First-principles data

| Formula | Space group | Functional | Result |
|---|---|---|---|
| MgC20N2F28 | P-1, triclinic | r²SCAN+rVV10 | mean atoms-in-molecules (AIM) basin volume for Mg 5.2 Å³; mean atoms-in-molecules (AIM) basin volume for C 6.3 Å³; mean atoms-in-molecules (AIM) basin volume for N 13.8 Å³; mean atoms-in-molecules (AIM) basin volume for F 14.3 Å³ |
| BaRu2In9 | P6/mmm | r2SCAN meta-GGA | EFG Vzz (Ba) -0.13 ×10²¹ V/m²; Ba quadrupolar asymmetry parameter ηQ 0.00; magnitude of CQ(Ba) 0.768 MHz; highest Ba NQR frequency 0.384 MHz; EFG Vzz (Ru) 3.93 ×10²¹ V/m²; Ru quadrupolar asymmetry parameter ηQ 0.00 |
| CaAuGe2 | Cmcm, orthorhombic | r2SCAN meta-GGA | EFG Vzz (Ca) 1.16 ×10²¹ V/m²; Ca quadrupolar asymmetry parameter ηQ 0.58; magnitude of CQ(Ca) 1.15 MHz; highest Ca NQR frequency 0.237 MHz |
| CsCrH4 | C2/m, monoclinic | r2SCAN meta-GGA | VB1–VB2 splitting in the spin channel of the VBM 1.19 eV |
| ordered Ba0.5Sr0.5Au | P4/mmm, tetragonal | r2SCAN meta-GGA | Ba 5d partial density of states at the Fermi level per eV per Ba atom 0.98; Sr 4d partial density of states at the Fermi level per eV per Sr atom 0.73; Au 5d partial density of states at the Fermi level per eV per Au atom 0.048 |
| Sr2RhIrAl4 | Amm2, orthorhombic | r2SCAN meta-GGA | EFG Vzz (Rh) 7.67 ×10²¹ V/m²; Rh quadrupolar asymmetry parameter ηQ 0.03 |
| Zn2MnWO6 | R3, rhombohedral | r²SCAN+U | volume 11.1 A^3/atom |
| Cs2HgTeBr6 | Fm-3m, cubic | r²SCAN+rVV10 | density of states at the Fermi level 0.033 per eV per atom |